compound	space group	case	theory	remark	result
tetragonal ScTi$_{2}$Al$_{4}$	I4/mmm, No. 139	H$_{\mathrm{i}}^{0}$, 28-atom simulation cell	DFT (LDA)	-	density of states within about 0.4 eV of the Fermi energy 0.852 states/eV per atom
Ca3Pd2As4	C2/m	neutral As vacancy (next to 2 As and 1 Pd), 36-atom cell	DFT-PBEsol	-	density of states within about 0.4 eV of the Fermi energy 0.350 states/eV per atom
cubic RhCo$_{3}$	Pm$\bar{3}$m, No. 221	Cu$_{\mathrm{Rh}}$, 1/8 substitution	DFT-PBEsol	-	density of states within about 0.4 eV of the Fermi energy 1.329 states/eV per atom; spin polarisation near the Fermi level -37.68 %; M$_{tot}$ per cell 44.59 Bohr magnetons; largest local magnetic moment (spin contribution) 1.741 Bohr magnetons
hexagonal Ti$_{10}$Ga$_{3}$As$_{3}$	P$\bar{6}$2m, No. 189	-	DFT (r2SCAN)	-	density of states within about 0.4 eV of the Fermi energy 0.688 states/eV per atom
Au5GaSn4	P1	-	DFT (r2SCAN)	-	density of states within about 0.4 eV of the Fermi energy 0.382 states/eV per atom
Mg3Y3IrCuZn	P3	neutral C interstitial, 27-atom cell	BEEF-vdW	-	density of states within about 0.4 eV of the Fermi energy 0.708 states/eV per atom
Ti2CoAl	I4/mmm	neutral Ti-on-Co antisite, 32-atom cell	DFT-PBEsol	-	density of states within about 0.4 eV of the Fermi energy 1.063 states/eV per atom; spin polarisation near the Fermi level 2.02 %; M$_{tot}$ per cell 2.137 Bohr magnetons; largest local magnetic moment (spin contribution) 0.515 Bohr magnetons
Pd12CuSb3	P4/mmm	neutral Sb vacancy (site 1 of 2), 32-atom cell	AM05	-	density of states within about 0.4 eV of the Fermi energy 0.775 states/eV per atom
rhombohedral Nb$_{3}$MoS$_{7}$Se	R3m, No. 160	V$_{\mathrm{Nb}}^{0}$ (site 3 of 3), 36-atom simulation cell	r2SCAN+rVV10	-	density of states within about 0.4 eV of the Fermi energy 0.458 states/eV per atom
rhombohedral Ca$_{2}$RuZn$_{3}$	R$\bar{3}$m, No. 166	-	BEEF-vdW	-	density of states within about 0.4 eV of the Fermi energy 0.543 states/eV per atom
Ir2CoNiAl4	P4/mmm	-	hybrid DFT (HSE06)	-	density of states within about 0.4 eV of the Fermi energy 0.204 states/eV per atom; spin polarisation near the Fermi level 27.92 %; largest local magnetic moment (spin contribution) 1.401 Bohr magnetons
tetragonal VIr$_{8}$	I4/mmm, No. 139	v$_{\mathrm{Ir}}^{0}$ (next to 10 Ir and 2 V), 27-atom simulation cell	rev-vdW-DF2	-	density of states within about 0.4 eV of the Fermi energy 0.958 states/eV per atom
trigonal Y$_{3}$PdNiCuAl$_{3}$	P3, No. 143	Ni$_{\mathrm{Al}}^{0}$, 27-atom simulation cell	HSE12	-	density of states within about 0.4 eV of the Fermi energy 0.497 states/eV per atom
trigonal CaScCu$_{2}$Ge$_{2}$	P$\bar{3}$m1, No. 164	-	WC	-	density of states within about 0.4 eV of the Fermi energy 0.371 states/eV per atom
Be12Au	I4/mmm	-	r2SCAN+SOC	-	density of states within about 0.4 eV of the Fermi energy 0.221 states/eV per atom
tetragonal Ca$_{2}$RuRh$_{3}$Si$_{4}$	P$\bar{4}$m2, No. 115	Rh$_{\mathrm{i}}^{0}$, 30-atom simulation cell	DFT-PBEsol	-	density of states within about 0.4 eV of the Fermi energy 0.390 states/eV per atom
hexagonal YPd$_{2}$Si	P6$_{3}$/mmc, No. 194	Pd$_{\mathrm{i}}^{0}$, 32-atom simulation cell	DFT-PBEsol	-	density of states within about 0.4 eV of the Fermi energy 0.510 states/eV per atom
orthorhombic Ta$_{6}$RhPt$_{5}$	Immm, No. 71	-	SCAN+rVV10	-	density of states within about 0.4 eV of the Fermi energy 0.506 states/eV per atom
monoclinic CoVS$_{3}$	P2$_{1}$/m, No. 11	neutral vanadium-on-Co antisite, 30-atom simulation cell	rVV10	-	density of states within about 0.4 eV of the Fermi energy 0.649 states/eV per atom; spin polarisation near the Fermi level 6.81 %; M$_{tot}$ per cell 0.718 Bohr magnetons; largest local magnetic moment (spin contribution) 0.865 Bohr magnetons
monoclinic AuInSSe	Cm, No. 8	-	GAM	doubtful: this method may have relaxed the cell to another structure than the given one	density of states within about 0.4 eV of the Fermi energy 0.240 states/eV per atom
Ni2In-type MnCoGe	-	Ni$_{\mathrm{Co}}$, 1/12 substitution	DFT (r2SCAN)	-	density of states within about 0.4 eV of the Fermi energy 0.463 states/eV per atom; spin polarisation near the Fermi level -11.29 %; M$_{tot}$ per cell 51.52 Bohr magnetons; largest local magnetic moment (spin contribution) 3.681 Bohr magnetons
Ti2SiAsTe2	-	neutral Te vacancy in a sheet, 24-atom cell	DFT (LDA)	-	density of states within about 0.4 eV of the Fermi energy 0.505 states/eV per atom
Au14AgAl	P4/mmm	neutral Au vacancy (site 3 of 5), 32-atom cell	DFT-PBEsol	-	density of states within about 0.4 eV of the Fermi energy 0.295 states/eV per atom
orthorhombic CaIrGa$_{4}$	Pmma, No. 51	Ge$_{\mathrm{Ga}}$ (next to 2 Ca, 8 Ga and 2 Ir), 1/16 substitution	r2SCAN+SOC	-	density of states within about 0.4 eV of the Fermi energy 0.188 states/eV per atom
Au2CuSn3	Cmcm	Pt substituting for Au, 25% Pt	DFT (r2SCAN)	-	density of states within about 0.4 eV of the Fermi energy 0.360 states/eV per atom
trigonal Pt$_{2}$Cu	P3m1, No. 156	V$_{\mathrm{Pt}}^{0}$ (site 1 of 4), 36-atom simulation cell	DFT (r2SCAN)	-	density of states within about 0.4 eV of the Fermi energy 0.784 states/eV per atom
tetragonal ScFeCo$_{2}$C	P4/mmm, No. 123	V$_{\mathrm{C}}^{0}$, 30-atom simulation cell	r2SCAN+rVV10	doubtful	density of states within about 0.4 eV of the Fermi energy 0.556 states/eV per atom; spin polarisation near the Fermi level -18.57 %; M$_{tot}$ per cell 16.96 Bohr magnetons; largest local magnetic moment (spin contribution) 2.714 Bohr magnetons
Ti$_{2}$AlC MAX phase	-	Pt$_{\mathrm{Ti}}$, Pt doping level: 6.25%	r2SCAN+SOC	-	density of states within about 0.4 eV of the Fermi energy 0.436 states/eV per atom
delta-Pd$_{2}$Al$_{3}$	-	-	HISS	-	density of states within about 0.4 eV of the Fermi energy 0.192 states/eV per atom
Y4CSeS2	P2/m	I substituting for S (site 2 of 2), 1 in 8	hybrid DFT (HSE06)	-	density of states within about 0.4 eV of the Fermi energy 0.246 states/eV per atom
orthorhombic ScCo$_{4}$Al$_{8}$	Immm, No. 71	Cd$_{\mathrm{Al}}$ (next to 5 Al, 4 Co and 1 Sc), 1/16 substitution	hybrid DFT (HSE06)	-	density of states within about 0.4 eV of the Fermi energy 0.379 states/eV per atom
monoclinic Ta$_{3}$Nb$_{8}$	C2/m, No. 12	V$_{\mathrm{Nb}}^{0}$ (next to 4 Nb and 4 Ta), 33-atom simulation cell	DFT (r2SCAN)	-	density of states within about 0.4 eV of the Fermi energy 1.293 states/eV per atom